At the HSE06+D3 level, monoclinic FeHfS$_5$Zr (P2$_1$/c) shows a computed min. direct gap of 0.92 eV and a volumetric mass density of 4.86 g/cm^3.
According to r²SCAN+rVV10, orthorhombic Ga$_3$LaO$_6$ (Pna2$_1$) has a computed min. direct gap of 3.00 eV.
At the r²SCAN+rVV10 level, SnMoO4 (P213) shows a computed min. direct gap of 3.11 eV.
At the r²SCAN+rVV10 level, monoclinic Cr$_2$Se$_5$Si (P2$_1$/m) shows a computed min. direct gap of 0.99 eV.